Calculated properties

At the r²SCAN level, SrCaZnSi3 (Fmmm) shows a bulk modulus of 64 GPa.